DFT results

With r2SCAN+D3(BJ), we obtain for C16H28N2O2Zn (space group C2) (remark: doubtful: the cell isn't fully relaxed) a ΔHf of -0.25 eV per atom.
With BEEF-vdW, we obtain for Ca₃Cu₂Hg₂P₄ (space group P3̄m1) a bulk modulus B of 57 GPa.